| formula | symmetry | case | theory | E_vac − E_VBM [eV] |
|---|---|---|---|---|
| (10-11) CaBe2P2 surface | No. 164 | - | r2SCAN | 3.89 |
| AgTa2F12 | P-1 | (001) surface | r²SCAN+rVV10 | 9.40 |
| (100) Ga2Si2O7 surface | No. 14 | - | r2SCAN | 8.45 |
| (010) B4C surface | No. 8 | - | r2SCAN | 5.53 |
| (001) Tl2HfS3 surface | No. 11 | - | r2SCAN | 4.45 |
| (110) LiCuTe surface | No. 216 | - | r2SCAN | 4.17 |
| (010) Li2BeSiO4 surface | No. 7 | - | r²SCAN+rVV10 | 6.61 |
| (001) SrRuO4 surface | No. 88 | - | r2SCAN | 5.36 |